Calculations on a neutral Sc atom on In's site in clean InN(0001)-(2×2) surface with In adatoms (cell cross-section 1.30 nm² parallel to the surface) with r²SCAN+rVV10 (remark: this method missed its lab check) yield an E_seg, L5 → adatom position (negative if favorable) of 3.43 eV, a ΔE(5 → 1, adatom-bearing site) for segregation between atomic layers (negative if favourable) of 0.36 eV, a segregation energy from the fifth atomic layer to a threefold site in the top atomic layer (negative if favorable) of 0.21 eV and a relative energy of the impurity in the third vs. the fifth atomic layer (negative if the third is more stable) of -0.16 eV.